PBE+D3(BJ) gives a neutral Mo vacancy in WMoS2Se2 [P-6m2] (24-atom cell, from the pure elements) a formation energy of 6.8 eV.
rSCAN predicts that the BeCd$_{4}$Se$_{2}$Te$_{3}$ (010) surface [Cm] (8.7 Å film) has an electron affinity of 3.9 eV.
DFT-PBEsol gives a (001) film of Rb2CaH4 (about 15 Å thick, with F for the outermost H) an electron affinity of 0.7 eV.
DFT (LDA) gives GeBi$_{2}$Se$_{2}$Te$_{2}$ [R3m] a bulk modulus of 44 GPa.
DFT-PBEsol gives the CoNiAs$_{2}$ (001) surface [Pnnm] (12.7 Å film) a density of states within about 0.2 eV of the Fermi level of 0.633 states/eV per atom.
DFT (LDA) predicts that a Ca$_{Ba}$ center in cotunnite-type BaH$_{2}$ (1 in 8) has a substitution energy of 0.0 eV.
rSCAN predicts that a V$_{Ta}^{0}$ center in TaWCN [Pmm2] (32-atom cell, from the pure elements) (remark: doubtful: it includes the strain energy of another functional's geometry) has a formation energy of 5.9 eV.
Experiment gives bulk MgSe (zinc blende, F-43m) a band gap of 4.05 eV (300 K). DFT-HSE06 predicts that the rock-salt MgSe (110) surface [Fm-3m] (11.7 Å film) has a calculated smallest direct gap of 2.047 eV.
HSE06@PBE gives HfNBr [Pmmn] a calculated smallest direct gap of 3.338 eV.
HSE06@PBE gives CdGeO3 [R-3c] a calculated widest gap near the Fermi level of 2.740 eV and a calculated gap between filled and empty levels of 2.740 eV.
DFT-r2SCAN gives ZrSnS$_{2}$Se$_{2}$ [Pm] a density of states within about 0.2 eV of the Fermi level of 0.102 states/eV per atom.
DFT-PBEsol predicts that an Au$_{Ni}$ center in Ni$_{3}$Si [R-3m] (under +1.2% of biaxial strain in the (111) plane, 16.7% Au) has a lattice constant a of 4.952 Å, a lattice constant c of 6.342 Å, a mean distance from the doped site to its 12 nearest neighbours of 2.528 Å and a change in volume per atom of 6.576 %.
PET-MAD-S 1.6 (machine-learned potential) gives the (10-10) surface of WSiC2 [P63mc] (10.8 Å film) a surface energy of 2.0 J/m².
DFT-PBEsol gives cubic CaTiO3 [Pm-3m] a highest zone-centre vibration of the computed cell of 885.5 cm⁻¹.
DFT-PBEsol gives a Pb$_{In}$ center (site 2 of 2) in In$_{2}$GaP$_{3}$ [P3m1] (1 in 8) a lattice constant a of 4.083 Å, a lattice constant c of 10.01 Å, a mean distance from the doped site to its 4 nearest neighbours of 2.655 Å and a change in volume per atom of 2.116 %.
DFT-PBEsol gives a V$_{Ba}^{0}$ center in BaPbNb$_{2}$O$_{6}$ [P4/mmm] (40-atom cell) a mean outward shift of the defect site's first shell of neighbours of 0.047 Å and a largest shift of a host atom of 0.274 Å.
DFT-r2SCAN gives a nanosheet of MnPTe$_{3}$ a density of states within about 0.4 eV of the Fermi level of 0.295 states/eV per atom, a spin polarisation near the Fermi level of 33.85 % and a largest spin moment on one atom of 4.249 μB.
HSE06@PBE gives a nanosheet of Ga$_{2}$TeSe [P6$_{3}$mc] (2 layers) (remark: doubtful) an electron affinity of 3.5 eV.
DFT-PBE gives a (001) slab of TaAl$_{12}$ (about 8 Å thick, with In for the outermost Al) a work function of 3.9 eV.
DFT-PBE gives the HgPb$_{2}$Sn (010) surface [Cm] (6.8 Å film) (remark: doubtful: it includes the strain energy of another functional's geometry) a surface energy of 0.2 J/m².
DFT-PBEsol predicts that C substituting for N (site 3 of 3) in Sc4AlN5 [R-3m] (1 in 20) (remark: doubtful) has a net spin moment of the cell of 0.083 μB and a largest spin moment on one atom of 0.030 μB.
PET-OMAD-S (machine-learned potential) predicts that TiCuAl$_{4}$ [P4/nmm] has a formation energy of 0.1 eV per atom.
DFT-PBEsol gives a neutral La vacancy in rock-salt LaSb [Fm-3m] (32-atom cell) a mean outward shift of the defect site's first shell of neighbours of 0.021 Å and a largest shift of a host atom of 0.022 Å.
DFT-PBE predicts that HfGeO4 [Pc] has a mean electron effective mass of 0.53 electron masses.
When ZnO (P63mc) is measured, the shear modulus is 44.2 GPa and the Young's modulus is 116 GPa (ceramic, 298 K, 1.8% porosity). rigid-ion Morse (force field) gives B3 ZnO a shear modulus (Hill average) of 37.98 GPa, a Young's modulus (Hill average) of 105.2 GPa, an elastic constant C11 of 171.9 GPa, an elastic constant C12 of 141.5 GPa and an elastic constant C44 of 68.87 GPa.
SevenNet-0 (machine-learned potential) gives the MgHf$_{2}$O$_{5}$ (010) surface [Cmcm] (10.4 Å film) a surface energy of 1.6 J/m².
DFT-r2SCAN predicts that the ScAgGe (10-10) surface [P-62m] (3.9 Å film) has a density of states within about 0.2 eV of the Fermi level of 0.819 states/eV per atom.
PBE+D3(BJ) predicts that a V$_{S}^{0}$ center (site 1 of 4) in WMo$_{3}$S$_{8}$ [Pmm2] (24-atom cell) has a calculated widest gap near the Fermi level of 0.219 eV and a calculated gap between filled and empty levels of 0.219 eV.
In the lab, Fe (Im-3m) shows a saturation moment per atom of 2.22 μB (from saturation magnetisation). DFT-PBEsol gives α-Fe a net magnetic moment of 2.2 μB per atom.
DFT-r2SCAN predicts that TiWGe2Si2 [C2] has a volume of 15 Å³ per atom.
SCAN gives ZrWSi4 [F222] a density of states within about 0.4 eV of the Fermi level of 0.287 states/eV per atom.
DFT-PBEsol gives a C$_{Si}^{0}$ center (site 2 of 4) in CSi$_{4}$ [C2/m] (30-atom cell, Si-rich) a formation energy of -1.0 eV.